crystal, case, functional, remark, stable charge across the gap of Si0.75Ge0.25 [e]
O dangling bond (backed by one Si) with added H near the interface of SiO2 on Si0.75Ge0.25(001) strained to Si, at a depth of 5.4 Å in amorphous SiO2 from interface 1, HSE06 hybrid DFT, one site in one model; shallow levels aren't counted; a lower structure may be missing, 0.00
Si vacancy near the interface of HfO2/SiO2 on Si0.75Ge0.25(001) strained to Si, "3.1 Å into the Si0.75Ge0.25 from interface 1, its upper (001) face against SiO2", TASK, one site in one model; shallow levels aren't counted; the defect moves or rebonds away from this site, -4